Calculated properties

With LDA on r²SCAN+rVV10 geometries, we obtain for a free-standing (110) film of 6 cation layers cut from rutile (P42/mnm) TiO2 (2×1 cell, bare, doped with 1 Be for Ti and 1 O vacancy per 38 Å² cell, dopants in the second cation layer) (remark: not checked against measurements) a solution energy (taking up wurtzite BeO and giving off rutile TiO2) of 2.309 eV per Be and a change on doping in the vacuum-level step (face near the dopants minus far face) of 0.07 eV.